Simulation summary

optB88-vdW//rev-vdW-DF2 gives cyclo[CCCH2CH2CHCHCH2CH] adsorbed on Ru(0001) (remark: the same calculation in rev-vdW-DF2 missed its lab check) an E_form using CH₄ gas and H₂ gas as references of 6.62 eV.

rev-vdW-DF2//r²SCAN+rVV10 predicts that the reaction [C5HF6O2]* + Hf(NMe2)4 → NMe2* + [C5HF6O2]Hf(NMe2)3* (Hf(NMe2)4 = tetrakis(dimethylamido)hafnium) at a full inhibitor layer of hexafluoroacetylacetone (enol) (bound by Hhfac → C5HO2F6* + ½ H2; 2.7 per nm²), less one molecule per cell, on bare Cu(111) surface (1.48 nm² cell) (remark: not checked against measurements) has a ΔE_rxn (separated reactants → adsorbed products) of -0.82 eV.

HSE06-D3(BJ) on r²SCAN+rVV10 geometries predicts that the BN monolayer supported on a polar α-In₂Se₃-like Al₂Se₃ monolayer (√7×√7 on √3×√3 cells, rotated by 11°, the polar layer strained to fit, as the polar layer's dipole switches from away from BN to toward it) (remark: not checked against measurements) has an energy change per unit area of 0.53 meV/Å^2 and a change in electrostatic potential difference (top vacuum minus bottom vacuum) of 3.772 V.

RPBE + transition-state theory with r²SCAN vibrations predicts that the Al adatom on Al/Cu-terminated D513 Cu2Al3(10-10) (ideal cut, lowest-energy termination) (remark: the same calculation in r2SCAN missed its lab check on pure metals' adatoms; this ideal face wouldn't be stable in equilibrium) has a log10 of the defect diffusion coefficient in cm²/s at 300 °C perpendicular to [010] of -6.3.

r²SCAN+rVV10 predicts that wurtzite Al₀.₇₅Sc₀.₂₅N alloyed with Gd at 12.5% of the cation sites (stress-free, one quasi-random Al30Sc12Gd6N48 cell) has a static k value perpendicular to the c-axis at fixed strain of 10.19 and an ε33^S (static) of 14.27.

HSE06 on r²SCAN+rVV10 geometries predicts that a freestanding (101)-oriented ZrO₂ thin film 6 cation layers thick, cut from the ferroelectric orthorhombic Pca2_1 phase (polar axis c, with 3 H2O taken up on each face and 1 × (H⁺ taken off on the positive face and H⁺ added on the negative face) per 37 Å² cell) (remark: this method missed its lab check; sensitive to the arrangement of H; the k-mesh can miss a band edge) has an IE from the bulk valence band edge (P⁺ face) of 7.52 eV and a bulk-referenced ionization potential of the negatively polarized surface of 6.14 eV.

ωB97M-V//PBE0-D3(BJ) gives the gas-phase reaction Mg(dmap)2 + H2O → Mg(OH)(dmap) + Hdmap (dmap: 1-dimethylamino-2-propoxo) (remark: not checked against measurements) an enthalpy of reaction at 298 K of 69.3 kJ mol⁻¹, a Gibbs free energy change of the reaction at 298 K and 1 bar of 50 kJ mol⁻¹, a Gibbs free energy change of the reaction at 500 K and 1 bar of 36 kJ mol⁻¹ and a Gibbs free energy change of the reaction at 700 K and 1 bar of 21 kJ mol⁻¹.

transition-state theory on r²SCAN+rVV10 predicts that the reaction Hf(NMe2)4 → C8H23HfN4* + H* (by C-H scission; Hf(NMe2)4 = tetrakis(dimethylamido)hafnium) on bare Mo(110) surface (1.12 nm² cell, gas at 10 Pa) (remark: this method missed its lab check on sticking probabilities) has an Arrhenius activation energy referenced to the adsorbed state at 250 °C of 0.35 eV, a log10 of the attempt frequency for reaction from the adsorbed state in s⁻¹ at 250 °C of 13.2, a log10 of the forward rate constant from the adsorbed state (s⁻¹) at 250 °C of 9.8, a log10(k_−1/s⁻¹) for the reverse step at 250 °C of 1.1 and a log10 of the reaction probability at 250 °C of 0.0.

a mean-field microkinetic model on r²SCAN+rVV10//rev-vdW-DF2 (worse than guessing on published processes) gives Ir thermal ALD (CpIr(C2H4)2/purge/O₂/purge/CH₃OH/purge) on Ir(111) (doses: 10 Pa for 2 s then 100 Pa for 10 s then 100 Pa for 10 s, with 5 s purges) (remark: this model missed its lab check; the model has no sink for the precursor's carbon, so any that stays limits growth; no growth of Ir, with solid C favoured; that may be false, as this functional puts deposition too far uphill) a net Ir GPC at 100 °C of 0.00 atoms/nm².

DD-RSH-CAM gives the Al interstitial (Alᵢ) in zinc-blende InP in F-43m (remark: a lower state may be missing; this method missed its lab check on levels) a free-to-bound emission linewidth at room temperature (hole capture in charge state +2) of 0.24 eV.

r²SCAN+rVV10//rev-vdW-DF2 gives the reaction Al(CH3CH(CH2)CH3)(Cp)* → Al(Cp)* + CH3CH(CH2)CH3* on Al-terminated Al3Ti(110) (remark: this method puts whole depositions too far uphill) a reaction energy relative to isolated adsorbed species, without coadsorbate interactions of 0.00 eV.

r²SCAN on r²SCAN+rVV10 geometries gives an F atom (bonded to Al of the surface) of reacted SiF4 (split into F3Si (on Al, F and O) and F (on Al)) on amorphous Al2O3 with 7.2 F per nm² (coverage 0.90 per nm²) (remark: one small patch, and a learned potential made the glass; the surface is metastable, as it has a lower form; other products may be lower) a F Bader charge (ground state) of -0.84 e, a net Bader charge of the core-ionized fluorine atom, core-hole charge included of 0.03 e and a Bader electron gain ΔN of the adsorbate in response to core ionization (overestimates the transferred charge) of 0.14.

r²SCAN+rVV10 predicts that one zinc atom on an unsupported GaS monolayer with one sulfur vacancy on the upper side (where it lands from above) has a Bader charge of Zn of 0.02 e, a Hirshfeld spin population of Zn, N↑ − N↓ of 0.00 Bohr magnetons, a total spin moment M_tot of 0 Bohr magnetons and a distance of closest approach between Zn and Ga atoms of 3.74 Å.

PBEsol on r²SCAN geometries predicts that an extra Nb atom in amorphous TiN (relaxed from the largest voids, mean over sites) (remark: the same calculation in r2SCAN missed its lab check; a learned potential made the glass; other atoms move most in some hops; some hops don't start from their lowest state; the glass settled further at some sites; single hops understate the barrier to diffusion) has a single-hop diffusion barrier, easiest hop of 1.85 eV and a saddle-point energy of the lowest-barrier hop relative to bulk Nb of 1.28 eV.

RPBE//r²SCAN+rVV10 gives the reaction Ga(hfac)2* + F* + Hhfac(g) → Ga(hfac)3* + HF(g) at a top Ga atom (originally bonded to 5 F) on fivefold-coordinated site on GaF₃(01-12) (2.01 nm² cell) (remark: not checked against measurements; a state may be metastable; crowded by its periodic images) an energy of reaction for ligand uptake of 1.49 eV.

PBEsol on rescaled r²SCAN geometries gives cleavage through a sheet of Sb on Si sites in the (111) plane of Si in Fd-3m (1.95 Sb per nm² or 1 per 4 primitive cells of the plane, neutral cell, cut between atomic planes 2.36 Å apart) (remark: not checked against measurements) a rigid ΔW_sep per Sb atom (doped minus pure crystal) of -1.48 eV, a σ_max of the rigid traction–separation curve (estimated at the r²SCAN peak position) of 18.7 GPa and an estimated change in peak cohesive stress (σ_max − σ_max,pure)/σ_max,pure at the r2SCAN peak-traction opening of -12.6 %.